DFT results

Formula; Symmetry; Case; Functional; IP [eV]
EuBi2O4I; P4/mmm; (102) surface, ending in O over O and EuBi2I, from the bulk band edges; HSE06 hybrid DFT; 6.15